Simulation summary

With DFT-r2SCAN, we obtain for hexagonal Ac1 Cr1 H6 Li1 (P6̄m2, No. 187) a chromium site moment of 1.98 μB.
With DFT-r2SCAN, we obtain for monoclinic Ca3 Cu2 In4 (C2/m, No. 12) a Cu 3d orbital occupancy per atom of 9.8, an occupied Cu 3d band centre relative to EF of -2.67 eV, an In 5s orbital occupancy per atom of 1.3, an occupied In 5s band centre relative to EF of -5.51 eV, an In 5p orbital occupancy per atom of 2.8 and an occupied In 5p band centre relative to EF of -1.98 eV.
With r²SCAN+rVV10 shifted to the HSE06 gap, we obtain for Ag2HgGeSe2S2 (C2) a n (λ = 589 nm, E nearly ⊥ ab) of 3.05, a real part of the refractive index for E ∥ b at 589 nm of 3.09 and a principal refractive index at 589 nm (4° from a) of 3.20.
With r²SCAN+rVV10, we obtain for FrCeS2 (R-3m) an E_form of -2.08 eV atom⁻¹.
Calculations on orthorhombic Co1 O5 Pd1 Sr2 (Cmc2₁, No. 36) with r²SCAN+U shifted to the HSE06 gap yield a long-wavelength refractive index of 2.52, an electronic dielectric constant of 6.36, a 589 nm refractive index of 2.90, a static electronic birefringence of 0.392, a birefringence (λ = 589 nm) of 0.748 and an E_onset (direct absorption, α = 1/μm) of 1.52 eV.
Calculations on MgMnV(PO4)2F2 (P1) with r²SCAN+U yield a splitting between the top valence band and the next same-spin band of 0.22 eV.
Calculations on AgTi4S8 (C2/m) with DFT-r2SCAN yield a width of the hyperbolic frequency range of 0.08 eV and an average interband contribution to Im(ε) in the 800–2500 nm range of 6.4.
With r²SCAN+rVV10, we obtain for monoclinic Eu1 P1 Rb1 S4 (P2₁/m, No. 11) a density of states effective mass for electrons of 0.74 m0, a CB effective density of states at 300 K of 1.6e+19 per cm³, an energy distance to the next-lowest conduction band with the same spin orientation of 0.34 eV, an energy of the opposite-spin conduction band minimum above the CBM of 0.01 eV, a hole DOS effective mass of 16 m0 and a NV (300 K) of 1.6e+21 per cm³.
With DFT-r2SCAN, we obtain for monoclinic Ag1 Ca5 O6 (C2/m, No. 12) an elastic stiffness constant C46 of -3.6 GPa.
With DFT-r2SCAN, we obtain for rhombohedral Ag1 Au1 Ga2 Sc4 (R3̄m, No. 166) a real dielectric function ε1(633 nm) of 3.6 and an imaginary part of the relative permittivity at 633 nm of 14.
With DFT-r2SCAN, we obtain for defect wurtzite C₂HN₃ a theoretical smallest direct gap of 5.37 eV.
Calculations on HfTiZn (P4/mmm) with DFT-r2SCAN yield a ⟨q_Bader⟩(Hf) of 0.24 e, a ⟨q_Bader⟩(Ti) of 0.89 e and a ⟨q_Bader⟩(Zn) of -1.14 e.